With PBEsol ΔSCF on r2SCAN+rVV10 geometries, we obtain for a surface Hf atom (bonded to 7 O, and to O of the adsorbate; 3.7 Å below the adsorbate-free surface's top heavy atom) beside reacted HCOOH (split into CHO2 (on Hf) and H (on O)) on amorphous HfO2 with a surface OH density of 6.7 nm⁻² (coverage 0.84 × 10¹⁴ cm⁻²) (remark: its lab check passed, but had no case like this; one small patch, and a learned potential made the glass; other products may be lower; less sure for a transition metal in a compound) a Hf 4f7/2 CLS relative to the substrate component of 0.39 eV.